crystal, space group, case, theory, remark, maximum zone-center phonon frequency (no LO-TO splitting) [cm-1]
In6NP4As, No. 156, at 1 GPa, PET-OMat-S (machine-learned potential), without LO-TO splitting, 478